First-principles data

crystal & symmetry & method & theoretical energy band gap [eV] \\
\hline
monoclinic AsP$_2$Sr$_2$Zn$_2$ & No. 12 & r2SCAN & 0.3 \\